Computed values

formula; symmetry; functional; result; expt.
MnZnS2; No. 123; PET-OMat-S (machine-learned potential); "G_Hill 39.68 GPa; Hill-averaged Young's modulus 100.1 GPa; second-order elastic constant C11 125.4 GPa; second-order elastic constant C12 33.19 GPa; second-order elastic constant C13 46.49 GPa; second-order elastic constant C33 127.9 GPa"; -
MgCuCr4Se8; No. 216; PET-OMat-S (machine-learned potential); "G_Hill 25.44 GPa; Hill-averaged Young's modulus 67.83 GPa; maximum zone-centre vibrational frequency of the computational cell 312.9 cm-1; excess enthalpy over a mechanical mixture of I41/amd CuCr2Se4 and I41/amd MgCr2Se4 5.269 meV atom⁻¹; isotropic Poisson ratio (VRH) 0.333; longitudinal wave velocity of the polycrystalline aggregate 4.426 km s⁻¹"; -
ZnSiCS; R3m; PET-OMat-S (machine-learned potential); "G_Hill 88.57 GPa; Hill-averaged Young's modulus 214.8 GPa; second-order elastic constant C11 252.0 GPa; second-order elastic constant C12 55.57 GPa; second-order elastic constant C13 45.55 GPa; second-order elastic constant C33 331.0 GPa"; -
Y3Sb2P; No. 71; MACE-MPA-0 (machine-learned potential); "G_Hill 42.26 GPa; Hill-averaged Young's modulus 104.8 GPa; maximum zone-centre vibrational frequency of the computational cell 226.2 cm-1; excess enthalpy over a mechanical mixture of Fm-3m YSb and Fm-3m YP 43.78 meV atom⁻¹; isotropic Poisson ratio (VRH) 0.240; longitudinal wave velocity of the polycrystalline aggregate 4.760 km s⁻¹"; -
Ta2WCN2; No. 38; MACE-MPA-0 (machine-learned potential); "G_Hill 131.9 GPa; Hill-averaged Young's modulus 349.7 GPa"; -
Al3AsP2O12; No. 5; MACE-MPA-0+D3(BJ) (machine-learned potential); "G_Hill 30.25 GPa; Hill-averaged Young's modulus 68.89 GPa; maximum zone-centre vibrational frequency of the computational cell 1177 cm-1; excess enthalpy over a mechanical mixture of P3121 AlAsO4 and P3121 AlPO4 0.312 meV atom⁻¹; isotropic Poisson ratio (VRH) 0.139; longitudinal wave velocity of the polycrystalline aggregate 5.035 km s⁻¹"; -
TaNbAsP; No. 44; PET-OMat-S (machine-learned potential); "G_Hill 100.9 GPa; Hill-averaged Young's modulus 255.2 GPa"; -
In3GaAs2Sb2; No. 42; PET-MAD-S 1.6 (machine-learned potential); "G_Hill 24.89 GPa; Hill-averaged Young's modulus 64.05 GPa; maximum zone-centre vibrational frequency of the computational cell 220.1 cm-1; excess enthalpy over a mechanical mixture of P-4m2 In2AsSb and P-4m2 Ga2AsSb 7.818 meV atom⁻¹; isotropic Poisson ratio (VRH) 0.287; hardness (Vickers, empirical estimate) 3.758 GPa"; -
Cd3HgSeTe3; R3m; PET-MAD-S 1.6 (machine-learned potential); "G_Hill 12.43 GPa; Hill-averaged Young's modulus 33.79 GPa; second-order elastic constant C11 60.73 GPa; second-order elastic constant C12 31.55 GPa; second-order elastic constant C13 27.03 GPa; second-order elastic constant C33 67.00 GPa"; -
MgZnSi2O6; No. 23; SevenNet-0 (machine-learned potential); "G_Hill 31.70 GPa; Hill-averaged Young's modulus 87.19 GPa; maximum zone-centre vibrational frequency of the computational cell 1074 cm-1; excess enthalpy over a mechanical mixture of Ibam ZnSiO3 and Ibam MgSiO3 -1.572 meV atom⁻¹; isotropic Poisson ratio (VRH) 0.375; longitudinal wave velocity of the polycrystalline aggregate 7.551 km s⁻¹"; -
zinc-blende CdS; No. 216; Stillinger-Weber (force field); "G_Hill 41.66 GPa; Hill-averaged Young's modulus 101.8 GPa; second-order elastic constant C11 108.0 GPa; second-order elastic constant C12 37.56 GPa; second-order elastic constant C44 46.58 GPa"; CdS (hexagonal, P63mc): shear modulus = 15 GPa (polycrystal, 293 K), Young's modulus = 42 GPa (293 K, polycrystal average from single-crystal data)
Sn3Si5; No. 215; GFN1-xTB (tight binding); "G_Hill 25.67 GPa; Hill-averaged Young's modulus 68.90 GPa; maximum zone-centre vibrational frequency of the computational cell 436.4 cm-1; ΔE_mix vs. Fd-3m Si and Fd-3m Sn 144.7 meV atom⁻¹"; -
Bi2Sb2SeTe5; No. 8; SevenNet-l3i5+D3(BJ) (machine-learned potential); "G_Hill 15.95 GPa; Hill-averaged Young's modulus 41.75 GPa; isotropic Poisson ratio (VRH) 0.308"; -
Hf2ZrS3Se3; No. 156; PBE+D3(BJ); "G_Hill 27.35 GPa; Hill-averaged Young's modulus 66.28 GPa; second-order elastic constant C11 130.4 GPa; second-order elastic constant C12 25.56 GPa"; -
Ga2BSbP2; No. 1; PET-MAD-S 1.6 (machine-learned potential); "G_Hill 61.92 GPa; Hill-averaged Young's modulus 149.5 GPa; maximum zone-centre vibrational frequency of the computational cell 628.9 cm-1; excess enthalpy over a mechanical mixture of Cc Ga2BP3 and Cc Ga2BSb3 80.35 meV atom⁻¹; isotropic Poisson ratio (VRH) 0.208; hardness (Vickers, empirical estimate) 9.349 GPa"; -
Sn2Si3C2Ge3; No. 160; PET-MAD-S 1.6 (machine-learned potential); "G_Hill 44.20 GPa; Hill-averaged Young's modulus 113.2 GPa; second-order elastic constant C11 134.3 GPa; second-order elastic constant C12 52.44 GPa; second-order elastic constant C13 53.93 GPa; second-order elastic constant C33 195.9 GPa"; -